First-principles data

Calculations on tristrontium aluminate (Sr3Al2O6) (R-3) with r2SCAN meta-GGA yield a formation energy of -3.18 eV per atom. Measurements on Sr3Al2O6 (Pa-3) find a formation enthalpy of -3544.7 kJ/mol (298 K).